[HSE06 ΔSCF on r2SCAN+rVV10 geometries] p(2×2) asymmetric-dimer phase of clean Si0.5Ge0.5(100), surface Ge atom (bonded to 2 Si and Ge, and to Ti of the adsorbate; 0.3 Å below the adsorbate-free surface's top heavy atom; one of 2 alike) beside reacted TiCl4 (split into Cl3Ti (on Ge and Si) and Cl (on Si)), at a coverage of 0.82/nm² (remark: its lab check passed, but had no case like this; one random arrangement of the alloy; a 3p hole stands in for the 3d one; other products may be lower): E_B(Ge 3d5/2) (adsorbate-free surface E_vac = 0, calibrated to one experimental line) = 33.78 eV, binding energy offset of the germanium 3d5/2 photoemission peak from the substrate's own peak = -0.15 eV
[PBEsol ΔSCF on r2SCAN+rVV10 geometries] clean Ge(100)-p(2×2) with buckled dimers, surface Ge atom (bonded to 3 Ge, and to N of the adsorbate; 0.4 Å below the adsorbate-free surface's top heavy atom) beside the adsorbed product of the step ZrCp(NMe2)3 → Zr(C5H5)(NMe2)2* + NMe2*, at a coverage of 0.78/nm² (remark: its lab check passed, but had no case like this; a 3p hole stands in for the 3d one; the product may have lower forms): E_B(Ge 3d5/2) (adsorbate-free surface E_vac = 0, calibrated to one experimental line) = 33.79 eV, binding energy offset of the germanium 3d5/2 photoemission peak from the substrate's own peak = -0.03 eV